crystal  space group  case  method  remark  result
monoclinic Al7 B1 N8  Cm, monoclinic  Pt_Al defect, alloy with ordered site occupancy, 4b crystallographic site with 4 adjacent nitrogen atoms, 1.90 Å away on average  DD-RSH-CAM  -  PL band width W(300 K) for hole capture by the -1 state 0.65 eV
zircon (ZrSiO4)  -  Ru_i defect  DD-RSH-CAM  a lower state may be missing; this method missed its lab check on levels  PL band width W(300 K) for hole capture by the +1 state 0.87 eV
c-BN  -  Sr_B defect  DD-RSH-CAM  not converged with the cell's size; this method missed its lab check on levels  emission FWHM at 300 K for electron capture in charge state 0 0.66 eV
wurtzite BeO  P63mc  Na on Be's site  DD-RSH-CAM  a lower state may be missing; this method missed its lab check on levels  emission FWHM at 300 K for electron capture in charge state 0 1.00 eV
cubic ordered Mg0.125Zn0.875Se  F-43m, cubic  Ti_i defect, alloy with an ordered atomic arrangement  hybrid DFT (HSE06)  a lower state may be missing; this method missed its lab check on levels  PL band width W(300 K) for hole capture by the +1 state 0.28 eV
Ga1 P1  -  Ir_Ga defect  hybrid DFT (HSE06)  -  PL band width W(300 K) for hole capture by the -1 state 0.26 eV
B-Ta2O5  -  Co_i defect  hybrid DFT (HSE06)  a lower state may be missing; this method missed its lab check on levels  PL band width W(300 K) for hole capture by the +1 state 0.68 eV
cubic ordered Mg0.25Zn0.75Se  P-43m, cubic  C_Se defect, alloy with an ordered atomic arrangement  hybrid DFT (HSE06)  -  PL band width W(300 K) for hole capture by the -2 state 0.40 eV